Ac2MnScO6 (P4/mmm)
functional: r²SCAN+U
nearest-neighbour bond length d(Mn–O): 1.92 Å
nearest-neighbour bond length d(Sc–O): 2.03 Å
nearest-neighbour bond length d(Ac–O): 2.81 Å

cubic In4SnS4 (No. 205)
functional: r²SCAN+rVV10
nearest-neighbour bond length d(In–S): 2.49 Å
nearest-neighbour bond length d(In–Sn): 2.78 Å

triclinic KScSn2Cl8 (No. 2)
functional: r²SCAN+rVV10
nearest-neighbour bond length d(Sc–Cl): 2.45 Å
nearest-neighbour bond length d(Sn–Cl): 2.56 Å
nearest-neighbour bond length d(K–Cl): 3.06 Å

La5Rh (C2/m)
functional: r2SCAN meta-GGA
nearest-neighbour bond length d(La–Rh): 2.80 Å
shortest La–La distance: 3.58 Å

LaAg3Se3 (R-3)
functional: r²SCAN+rVV10
nearest-neighbour bond length d(Ag–Se): 2.66 Å
nearest-neighbour bond length d(La–Se): 3.00 Å

hexagonal TiWP (No. 189)
functional: r2SCAN meta-GGA
nearest-neighbour bond length d(W–P): 2.39 Å
nearest-neighbour bond length d(Ti–P): 2.62 Å

rhombohedral CoAuGe2 (No. 166)
functional: r2SCAN meta-GGA
nearest-neighbour bond length d(Co–Ge): 2.42 Å
nearest-neighbour bond length d(Au–Ge): 2.50 Å

Si2H6S (Pbcn)
functional: r²SCAN+rVV10
nearest-neighbour bond length d(Si–H): 1.48 Å
nearest-neighbour bond length d(Si–S): 2.15 Å

cubic ScMgAgGa (No. 216)
functional: r2SCAN meta-GGA
nearest-neighbour bond length d(Mg–Ag): 2.88 Å
nearest-neighbour bond length d(Sc–Ag): 2.88 Å
nearest-neighbour bond length d(Sc–Ga): 2.88 Å

Ca5Ag4Zn (P4/mmm)
functional: r2SCAN meta-GGA
nearest-neighbour bond length d(Ca–Zn): 3.17 Å
nearest-neighbour bond length d(Ca–Ag): 3.19 Å

Co5Ni6Pt (Cmmm)
functional: r2SCAN meta-GGA
shortest Co–Co distance: 2.34 Å
shortest Ni–Ni distance: 2.44 Å
nearest-neighbour bond length d(Co–Ni): 2.47 Å
nearest-neighbour bond length d(Co–Pt): 2.54 Å

tetragonal W4FeIr5 (No. 123)
functional: r2SCAN meta-GGA
nearest-neighbour bond length d(Fe–Ir): 2.63 Å
nearest-neighbour bond length d(W–Ir): 2.73 Å

orthorhombic lead magnesium tungstate (No. 62)
functional: r2SCAN meta-GGA
nearest-neighbour bond length d(W–O): 1.81 Å
nearest-neighbour bond length d(Mg–O): 2.07 Å
nearest-neighbour bond length d(Pb–O): 2.41 Å

Zr2TaFe (P4mm)
functional: r2SCAN meta-GGA
nearest-neighbour bond length d(Ta–Fe): 2.61 Å
nearest-neighbour bond length d(Zr–Fe): 2.84 Å
nearest-neighbour bond length d(Zr–Ta): 3.04 Å

triclinic C15H13Cl3N4O3S (No. 2)
functional: r²SCAN+rVV10
nearest-neighbour bond length d(C–Cl): 1.73 Å

tetragonal BaZn6Ge2 (No. 123)
functional: r2SCAN meta-GGA
nearest-neighbour bond length d(Zn–Ge): 2.55 Å
shortest Zn–Zn distance: 2.69 Å
nearest-neighbour bond length d(Ba–Ge): 3.37 Å

tetragonal La5AuGa4Al15 (No. 107)
functional: r2SCAN meta-GGA
nearest-neighbour bond length d(Ga–Al): 2.50 Å
nearest-neighbour bond length d(Au–Al): 2.52 Å
nearest-neighbour bond length d(La–Al): 3.26 Å

orthorhombic AgBiCo2F8 (No. 65)
functional: r²SCAN+U
nearest-neighbour bond length d(Co–F): 2.01 Å
nearest-neighbour bond length d(Bi–F): 2.27 Å
nearest-neighbour bond length d(Ag–F): 2.34 Å

monoclinic K2TeF7 (No. 15)
functional: r2SCAN meta-GGA
nearest-neighbour bond length d(Te–F): 1.99 Å
nearest-neighbour bond length d(K–F): 2.63 Å

La2PtZnIn (P21/m)
functional: r2SCAN meta-GGA
nearest-neighbour bond length d(Pt–Zn): 2.60 Å
nearest-neighbour bond length d(Zn–In): 2.79 Å
nearest-neighbour bond length d(La–Pt): 3.00 Å

tetragonal LiCu2SbS4 (No. 121)
functional: r2SCAN meta-GGA
nearest-neighbour bond length d(Cu–S): 2.30 Å
nearest-neighbour bond length d(Sb–S): 2.40 Å
nearest-neighbour bond length d(Li–S): 2.44 Å

Ca3Ru2Ge4 (C2/m)
functional: r2SCAN meta-GGA
nearest-neighbour bond length d(Ru–Ge): 2.40 Å
nearest-neighbour bond length d(Ca–Ge): 3.04 Å

tetragonal Sc5Sn2Sb (No. 140)
functional: r2SCAN meta-GGA
nearest-neighbour bond length d(Sc–Sn): 2.92 Å
nearest-neighbour bond length d(Sc–Sb): 3.13 Å

rhombohedral Ti2PdC (No. 166)
functional: r2SCAN meta-GGA
nearest-neighbour bond length d(Ti–C): 2.11 Å
nearest-neighbour bond length d(Ti–Pd): 2.77 Å

V5O4(BO3)2 (P21212)
functional: r²SCAN+U
nearest-neighbour bond length d(B–O): 1.37 Å
nearest-neighbour bond length d(V–O): 1.92 Å

Sr6PtAg2N (P21/c)
functional: r2SCAN meta-GGA
nearest-neighbour bond length d(Sr–N): 2.63 Å
nearest-neighbour bond length d(Sr–Pt): 2.99 Å
nearest-neighbour bond length d(Sr–Ag): 3.28 Å

cubic HfNiCuIn (No. 216)
functional: r2SCAN meta-GGA
nearest-neighbour bond length d(Hf–Cu): 2.72 Å
nearest-neighbour bond length d(Hf–Ni): 2.72 Å
nearest-neighbour bond length d(Ni–In): 2.72 Å

monoclinic HfZrTiNi3PdAs4 (No. 6)
functional: r2SCAN meta-GGA
nearest-neighbour bond length d(Ni–As): 2.33 Å
nearest-neighbour bond length d(Pd–As): 2.48 Å
nearest-neighbour bond length d(Hf–As): 2.58 Å
nearest-neighbour bond length d(Ti–As): 2.66 Å
nearest-neighbour bond length d(Zr–As): 2.68 Å

B2 nickel monosilicide
functional: r2SCAN meta-GGA
nearest-neighbour bond length d(Ni–Si): 2.42 Å

LiSrAmTeO6 (Pc)
functional: r2SCAN meta-GGA
nearest-neighbour bond length d(Te–O): 1.92 Å
nearest-neighbour bond length d(Li–O): 2.09 Å
nearest-neighbour bond length d(Am–O): 2.36 Å
nearest-neighbour bond length d(Sr–O): 2.49 Å

Ca3GaO (Pm-3m)
functional: r2SCAN meta-GGA
nearest-neighbour bond length d(Ca–O): 2.39 Å
nearest-neighbour bond length d(Ca–Ga): 3.37 Å

rhombohedral SrRh6Se8 (No. 148)
functional: r2SCAN meta-GGA
nearest-neighbour bond length d(Rh–Se): 2.42 Å
nearest-neighbour bond length d(Sr–Se): 2.98 Å